oxygen vacancy with added fluorine near the interface between Si4O5N2 and (001) silicon, within non-crystalline Si4O5N2, 4.7 Å from interface no. 1 by r2SCAN (remark: one site in one model; its depth differs with its charge; not checked against measurements) -> F passivation (binding) energy vs. interstitial F at 4.7 Å depth in amorphous Si4O5N2, EF − EV = Eg/2 in Si, positive if bound 2.06 eV, energy gained by binding F, relative to interstitial F 4.7 Å into a-Si4O5N2, for EF at the Si conduction-band edge 1.68 eV